We ran PET-OMat-S (machine-learned potential) on Na<sub>2</sub>MnS<sub>2</sub> (Ibam, orthorhombic) (remark: not the ground state) and found that its energy of formation is -0.91 eV per atom.